First-principles data

InGaZnO4 (amorphous, low density, 5.53 g/cm³), H atom (neighbours Zn at 1.79 Å (which has 4 O), In at 2.43 Å (5 O); nearest O at 2.14 and 2.25 Å) with the most spin in its sphere at interstitial H (charge 0; as H on metal; nearest metals Zn at 1.8 Å, In at 2.4 Å, Zn at 2.5 Å, In at 2.9 Å and Ga at 3.2 Å) | HSE06 on r2SCAN geometries (remark: a learned potential made the glass; this form is never the stable one in HSE06) | s-projected atomic spin population (PAW sphere) 0.274 electrons
gas-phase conversion of InCl3 to In(CH3O)Cl2 via protonolysis by CH3OH with release of HCl | collision-limit rate theory on ωB97M-V//ωB97X-D3(BJ) (remark: this method missed its lab check on rates; no saddle was found, and the real rate may be far lower) | log10 of an upper bound on the high-pressure-limit rate coefficient in cm³ molecule⁻¹ s⁻¹ at 100 °C -20.5 | log10 of an upper bound on the high-pressure-limit rate coefficient in cm³ molecule⁻¹ s⁻¹ at 200 °C -18.1 | log10 of an upper bound on the high-pressure-limit rate coefficient in cm³ molecule⁻¹ s⁻¹ at 300 °C -16.6 | log10 of an upper bound on the high-pressure-limit rate coefficient in cm³ molecule⁻¹ s⁻¹ at 400 °C -15.5
pristine InP(110), O atom (bonded to H and C, and to In of the surface) of intact adsorbed MeOH, surface concentration Γ = 0.68 nm⁻² | r2SCAN on r2SCAN+rVV10 geometries | Bader effective charge of oxygen in the ground state -1.21 e | Q_Bader of O (final state, incl. core-hole charge) -0.82 e | Bader electrons gained by the adsorbate upon core-hole creation (overestimates the charge transfer) 0.25
amorphous In-Ga-Zn oxide (In:Ga:Zn = 1:1:2), H atom (neighbours Zn at 1.75 Å (which has 5 O); nearest O at 2.28 and 2.49 Å) with the most spin in its sphere at interstitial H (charge 0; as H on metal; nearest metals Zn at 1.7 Å, Zn at 2.3 Å, In at 2.7 Å, Ga at 2.7 Å and Zn at 3.0 Å) | LAK on r2SCAN geometries (remark: a learned potential made the glass; this form is never the stable one in HSE06) | one-third of the trace of the ¹H hyperfine tensor 992 MHz | principal hyperfine parameter Aii of ¹H (smallest in magnitude) 989 MHz | principal value of A(¹H) with the second-largest magnitude 992 MHz | principal value of A(¹H) with the largest magnitude 994 MHz
nickel disilicide (NiSi2), A-type step on the (111) surface, fluorite structure, unreconstructed, terrace ending in a whole Si-Ni-Si layer, one layer high, from the vicinal (223) surface with terraces 15.4 Å wide, second lowest-energy edge termination in PBEsol at midway chemical potentials, whose least coordinated atom is Si with 5 neighbours, with 1 more Si atom per period than the crystal and its terraces would have, mean over the Ni atoms with 7 neighbours within 2.80 Å | DFT (PBEsol) | displacement u⊥ from the bulk lattice site (normal to the vicinal plane, positive outwards) -0.04 angstrom | average bond length change relative to bulk -0.8 % | centroid of the occupied d-projected DOS with respect to EF -3.29 eV
bixbyite In2O3 in Ia-3, Al on In's site next to C on O's site, charge +2, C1 symmetry, local vibrational mode: the 6th highest of 7 | r2SCAN meta-GGA (remark: the structure may be metastable in r2SCAN; may lie within the host's longitudinal optical band) | fraction of the mode's kinetic energy on an O atom 1.78 Å from the defect's Al (larger fraction of 2 such atoms) 0.38 | proportion of the vibrational mode's kinetic energy carried by an O neighbour 1.78 Å away from the Al of the defect (lesser share of 2 such neighbours) 0.33 | fractional contribution of the defect's aluminum atom to the kinetic energy of the mode 0.11
Ti self-diffusion along the (10-12)[1-210] symmetric tilt grain boundary in hcp Ti | r2SCAN meta-GGA (remark: this method missed its lab check; the host has moments that may be an artifact; not relaxed in its magnetic state) | energy of formation of a Ti vacancy 1.39 eV
OSG (SiCOH) with one methyl group per three Si atoms (modeled as Si30C10O55H30), reaction Si-CH3 + HCl → Si-Cl + CH4 of one molecule with one Si-CH3 bond, for one representative 1.83 Å Si–C bond, attacked Si coordinated by 3 O and 1 C, leaving C by 3 H and 1 Si, at 110°, 110° and 112° to the breaking bond | r2SCAN+rVV10 (remark: this method missed its lab check on reaction energies; the glass is a bond-switching model) | Gibbs free energy of reaction at 25 °C with the byproduct released to the gas phase and each gas at 1 bar -0.89 eV | Gibbs free energy of reaction at 400 °C with the byproduct released to the gas phase and each gas at 1 bar -0.84 eV | Gibbs free energy of reaction at 900 °C with the byproduct released to the gas phase and each gas at 1 bar -0.75 eV
second transition state in the aqueous cleavage of the Ge-N bond of Ge(OH)3-NHGeH3 (a cluster model of germanium oxynitride) by HCl, 3 further explicit waters, etchant at 1 mol/L, its parts already together, associative path; at this point: Ge-N breaks | B3LYP-D4/C-PCM | germanium–nitrogen separation along the bond to the leaving group 2.881 angstrom | abs(ν_imag) 105 cm⁻¹
amorphous Ta2O5 with 4.7 OH/nm², reaction O-H* + MoCl5 → O-MoCl4* + HCl at a full inhibitor layer of ethanol (bound by EtOH + OH* → C2H5O* + H2O; 4.7 per nm²), less one molecule per cell,, in-plane cell area 1.27 nm² | HSE06-D3(BJ)//r2SCAN+rVV10 (remark: not checked against measurements; a surface atom is drawn up, over an unknown barrier; one patch of a glass that a learned potential made; the slab has a lower form) | energy change of reaction from isolated reactants to adsorbed products -1.69 eV | reaction energy including product desorption, relative to the separated reactants -1.40 eV
the reaction C2* → 2 C* on Ru(10-11) | rev-vdW-DF2 (remark: not checked against measurements) | ΔE_rxn (species adsorbed separately) -1.58 eV
amorphous 2:1:2 indium-gallium-zinc oxide, O atom (bonded to 1 In, 1 Ga and 1 Zn; to 2 In and 1 Ga without the defect; 2.38 Å from the defect) at an O vacancy (charge +2; the missing O was bonded to 3 In and 1 Zn; nearest metals In at 2.1 Å, Zn at 2.1 Å, In at 2.3 Å, In at 2.7 Å and In at 3.3 Å) | HSE06 on r2SCAN geometries (remark: such values missed their lab check; a learned potential made the glass; the sign means little, as η is near 1) | C_Q(¹⁷O) 4.79 MHz
Σ17 (334)[1-10] symmetric tilt grain boundary in rock-salt TiN | LAK + Landauer transport (remark: the same calculation in r2SCAN missed its lab check on pure metals' clean boundaries) | resistance–area product (RA) 0.946 fΩ m² | mean electron reflection probability 55.5 % | Landauer conductance per unit cross-sectional area 0.5862 ×10¹⁵ S/m²
a single Cu adatom on W(110) with Cu in a quarter of its top layer | transition-state theory on PBEsol with r2SCAN+rVV10's prefactor (remark: not checked against measurements; the added element's arrangement is assumed; the prefactor is assumed, and may be tenfold off) | exchange rate per path with a surface atom at 25 °C 0.11 s⁻¹ | exchange rate per path with a surface atom at 100 °C 52 s⁻¹ | exchange rate per path with a surface atom at 250 °C 60000 s⁻¹ | exchange rate per path with a surface atom at 400 °C 3e+06 s⁻¹
hydroxylated wurtzite ZnO(0001) (5.6 bridging OH/nm²), N atom (in C6H18HfN3; bonded to 2 C and Hf, and to Zn of the surface; one of 2 alike) of the adsorbed product of the step O-H* + Hf(NMe2)4 → O-Hf(NMe2)3* + HNMe2, surface concentration Γ = 0.92 nm⁻² | r2SCAN ΔSCF on r2SCAN+rVV10 geometries (remark: its lab check passed, but had no case like this; the slab has an unscreened polarization field; the slab's own field lowers the top's lines by roughly 0.2 eV against the substrate's; the product may have lower forms) | N 1s binding energy (referenced to the vacuum level of the adsorbate-free surface, calibrated to one measured line) 400.91 eV
baddeleyite (zirconium(IV) oxide), Cu at the Zr position (Cu_Zr), charge +2, spin 3/2, about C1 symmetry, nucleus: Zr with 7 O at 2.04 to 2.36 Å, 2.36 Å from the atom with the most spin | r2SCAN on HSE06 geometries (remark: hardly checked against measurements for such a metal; a lower, rearranged state exists; the ground state is unsure; the isotropic part is numerically unsure by about 3 MHz; the isotropic part lacks core polarization; in a test radical the isotropic part was over 25% off the all-electron value) | ⁹¹Zr isotropic hyperfine coupling constant 5.89 MHz
the gas-phase ion-pair formation e⁻ + Zn(CH2tBu)Cl → ZnCl⁻ + CH2tBu⁺ (rearranged) + e⁻ | ωB97M-V//ωB97X-D3(BJ) (remark: not checked against measurements) | thermodynamic energy threshold E_thr at 0 K 7.33 eV
a-ZrSiO4, reaction Si-O + H2O → Si-OH + H-O of one molecule with one Si-O bond, for cleavage of an individual 1.67 Å Si–O bond chosen for a low-lying transition state, target Si bearing 4 O, departing O shared by 1 Si and 2 Zr at 98° and 105° to that bond | r2SCAN+rVV10 (remark: a learned potential made the glass) | zero-point energy correction to the reaction energy (relative to the free gas and the empty glass) 0.11 eV
an adlayer of Cp on Al-terminated Al3Ta(110), 1.86 nm² cell | r2SCAN+rVV10//rev-vdW-DF2 (remark: not checked against measurements) | adlayer formation energy per adsorbate at 3.8/nm², with gaseous CH4 and H2 as reference states 6.04 eV | adlayer formation energy per adsorbate at 4.3/nm², with gaseous CH4 and H2 as reference states 6.19 eV | adlayer formation energy per adsorbate at 4.8/nm², with gaseous CH4 and H2 as reference states 6.54 eV | adlayer formation energy per adsorbate at 5.4/nm², with gaseous CH4 and H2 as reference states 6.80 eV
bulk InP (F-43m) in which 3.12% of the indium sites are occupied by tin (impurity density 6.1×10²⁰ cm⁻³), periodic doping with neutral atoms, cell held at the pristine r2SCAN+rVV10 size and shape | r2SCAN meta-GGA (remark: not checked against measurements; rough, as the carriers share unlike valleys) | mean linear eigenstrain of the cell 0.175 % | doping-induced linear strain coefficient β (ε = βN) 2.86 Å3 | computed Eg(strained) − Eg(unstrained) for the dopant-induced lattice strain alone -0.031 eV
adsorbate-free monoclinic WO3(001) surface, ordered monolayer of the phosphonic acid C12H11O3P (R-PO(OH)2 → RPO3H* + H*, R = biphenyl-4-yl, H* on a surface anion), packing density 1.84 molecules/nm², 1 per supercell | optB88-vdW on rev-vdW-DF2 geometries (remark: not checked against measurements; protons moved, so the layer isn't quite the equation's product) | energy of reaction per attached molecule starting from the unfunctionalised substrate and the gas (negative if downhill) -2.82 eV
zinc-blende gallium monoarsenide, Sn at the As position (Sn_As), defects of charge -1 at 1 × 10²⁰ cm⁻³, no scattering by free electrons or holes | r2SCAN + T-matrix and Boltzmann transport (remark: this method missed its lab check on dopants that give free carriers; the defect's scattering is probably a little low) | lattice thermal conductivity at 300 K with a boundary scattering length of 20 nm 6.08 W/(m·K) | lattice thermal conductivity at 300 K with a boundary scattering length of 100 nm 12.5 W/(m·K) | lattice thermal conductivity at 300 K with a boundary scattering length of 1000 nm 22.4 W/(m·K)
amorphous 1:3:6 indium-gallium-zinc oxide, In atom (bonded to 5 O; 2.46 Å from the defect) at an O vacancy (charge +2; the missing O was bonded to 1 In, 1 Ga and 1 Zn; nearest metals Ga at 2.3 Å, Zn at 2.4 Å, In at 2.5 Å, Ga at 2.7 Å and Zn at 3.2 Å) | HSE06 on r2SCAN geometries (remark: such values missed their lab check, which had only other elements; a learned potential made the glass) | ¹¹⁵In NQCC (C_Q) -219 MHz
cobalt disilicide (CoSi2) in Fm-3m, No. 225, C atoms randomly occupying interstitial sites, 12.1 per 100 host sites, initial site from a DFT search, static lattice, directionally averaged | PBEsol + Kubo-Greenwood (remark: not checked against measurements; the interstitials may not be on their most stable site; another site could change it twofold or more; the lattice partly rebuilt itself on relaxing; some light atoms bonded to each other; not fully relaxed) | residual electrical resistivity 142 μΩ-cm | residual electrical resistivity normalized by defect concentration 12 μΩ cm per % of sites